First-principles data

cation-codoped polar orthorhombic Hf0.5Zr0.5O2 containing Ga (12.5% of cation sites) and Nb (12.5% of cation sites) (fully relaxed (zero stress), one Hf12Zr12Ga4Nb4O64 SQS realization, single ferroelectric domain, Voigt axes 1 ∥ long lattice vector and 3 ∥ P counted from fluorite) was studied in r²SCAN+rVV10 (remark: not checked against measurements), where its piezoelectric coefficient e31 equals -3.65 C/m², its piezoelectric coefficient e32 equals -2.52 C/m², its piezoelectric coefficient e15 equals -0.54 C/m² and its piezoelectric coefficient e24 equals 0.90 C/m². A surface Ni atom (bonded to 5 Si, and to C and Al of the adsorbate; 0.2 Å above the adsorbate-free surface's top heavy atom) beside intact adsorbed AlMe3 on NiSi(010) (clean surface, Pnma indexing, b = shortest axis) (adsorption density 0.89 nm⁻²) was studied in PBEsol ΔSCF on r²SCAN+rVV10 geometries (remark: its lab check passed, but had no case like this; the thin slab distorts; the surface is metastable, as it has a lower form; its calibration, in a metal, may not carry over; at best metastable, as a reacted form is lower), where its binding energy of the Ni 2p3/2 photoemission line (zero at the Fermi level, calibrated using one measured line) equals 852.98 eV. a free-standing (011) slab of polar orthorhombic (Pca21) Hf0.5Zr0.5O2 with 4 cation layers (polar axis c, Hf and Zr in alternate planes, 1×2 cell, with 1 × (O²⁻ added on the positive face and O²⁻ taken off on the negative face) per 75 Å² cell, faces named by its polarization as cut) was studied in one-shot HSE06 on r²SCAN+rVV10 orbitals and geometries (remark: not checked against measurements; the film left that phase as it relaxed, and what it became depends on the search), where its slab energy in excess of the bulk crystal divided by the total area of both surfaces equals 1.350 J m⁻², its energy with respect to the bulk monoclinic (P21/c) phase equals 855.8 meV per cation and its E(film with charges on its faces) − E(bare film), per charge pair equals -2.764 eV. Within r²SCAN+rVV10, the reaction [C5H9O2]* + HfCp(NMe2)3 → NMe2* + [C5H9O2]Hf(C5H5)(NMe2)2* (HfCp(NMe2)3 = (cyclopentadienyl)tris(dimethylamido)hafnium) at a full inhibitor layer of pivalic acid (bound by tBuCOOH → C5H9O2* + ½ H2; 3.4 per nm²) on clean (111) facet of Cu (1.48 nm² of surface per supercell) (remark: not checked against measurements; a higher saddle may lie on the way; a surface atom is drawn up, over an unknown barrier; an unconfirmed saddle) is found to have a saddle-point energy relative to the isolated reactants of 1.74 eV and an activation barrier from the adsorbed state of 2.36 eV. Within PBEsol + Landauer transport, Mn on the Si sublattice at the (011) twin in C54 TiSi2 (0.88 solute atoms per square nanometre, a-axis shortest, c-axis longest) (remark: the same calculation in r2SCAN missed its lab check on pure metals' clean boundaries; what a magnetic solute adds depends strongly on the functional; the functionals differ on the solute's moment; may not be converged) is found to have a specific resistance, ↑ spin channel only of 2.29 fΩ m² and a specific resistance for spin-down electrons of 1.97 fΩ m². the O2 interstitial in amorphous In-Ga oxide with a cation ratio of In:Ga = 1:1 (void-adjacent site where it sits as triplet O2 in charge state 0, neither O bonded to a metal, E_F at the CBM, relative to O2 gas) was studied in DFT-r2SCAN (remark: a learned potential made the glass; not checked against measurements, and a related check on crystals missed; without dispersion; one site in one model), where its formation energy of the defect in the 0 charge state equals 0.36 eV and its formation energy of the defect in the -1 charge state equals 0.25 eV. the splitting of surface-bound HCl into adsorbed chlorine and hydrogen atoms on Si-terminated NiSi2(111) was studied in r²SCAN+rVV10//rev-vdW-DF2 (remark: not checked against measurements), where its ΔE_r (each adsorbed species calculated separately) equals -1.62 eV. adsorbed layer of Al atoms on Ru(10-11) (slab area 0.93 × 10⁻¹⁴ cm² per cell) was studied in rev-vdW-DF2, where its Φ(θ = 9.7 nm⁻²) equals 4.38 eV, its average net Bader charge on each adsorbate at 9.7 nm^-2 equals 0.98 e, its Φ(θ = 11.9 nm⁻²) equals 4.46 eV, its average net Bader charge on each adsorbate at 11.9 nm^-2 equals 0.92 e, its Φ(θ = 15.1 nm⁻²) equals 4.44 eV and its average net Bader charge on each adsorbate at 15.1 nm^-2 equals 0.88 e.